compound & symmetry & system & theory & remark & calculated band gap [eV] & expt. \\
\hline
Tl2GeBr6 & P-3m1 & - & hybrid DFT (HSE06) & - & 1.49 & - \\
ErZnAsO & P4/nmm & - & DFT (r2SCAN) & 4f levels left out & 1.56 & - \\
ZrMo2O8 & C2/c & - & r2SCANh & - & 4.19 & - \\
BaPb2Cl6 & P3 & - & hybrid DFT (HSE06) & - & 4.61 & - \\
LiInCr4O8 & F-43m & - & DFT (r2SCAN) & - & 2.20 & - \\
boric oxide-II & - & - & evGW0 & - & 12.20 & B2O3 (amorphous): optical gap 7.2 eV (UV absorption edge) \\
AgBaAs & P$\bar{6}$m2 & - & hybrid DFT (HSE06) & - & 0.26 & - \\
ZnPb$_2$F$_6$ & Fmm2 & - & hybrid DFT (HSE06) & - & 6.08 & - \\
Co$_4$Cu$_3$O$_{12}$ & Im$\bar{3}$ & spin-unpolarized & DFT (PBE) & - & 0.00 & - \\
alpha-Rb2Te & Pnma & - & an optimally tuned hybrid with spin-orbit coupling & - & 3.54 & Rb2Te (phase not stated): band gap 3.3 eV \\
manganese monoxide (MnO) & Pbca & - & hybrid DFT (HSE06) & - & 1.80 & MnO (manganosite, Fm-3m): band gap 3.6 eV \\
CsCaBi & P63/mmc & - & hybrid DFT (HSE06) & - & 0.65 & - \\